| Compound | Space group | Functional | Result |
|---|---|---|---|
| AsS$_5$Cl | #1 | r2SCAN+rVV10 | per-atom electron population of the occupied As(4s) states 1.8; centre of gravity of the occupied As 4s states with respect to the top of the valence band -10.10 eV; per-atom electron population of the occupied As(4p) states 2.6; per-atom electron population of the occupied S(3p) states 4.1; per-atom electron population of the occupied Cl(3p) states 5.3; centre of gravity of the occupied Cl 3p states with respect to the top of the valence band -3.24 eV |
| NaLi$_2$NpBr$_8$ | #2 | r2SCAN+U | per-atom electron population of the occupied Np(6d) states 2.4; per-atom electron population of the occupied Np(5f) states 3.8; centre of gravity of the occupied Np 5f states with respect to the top of the valence band -1.59 eV; per-atom electron population of the occupied Br(4p) states 5.4; centre of gravity of the occupied Br 4p states with respect to the top of the valence band -1.43 eV |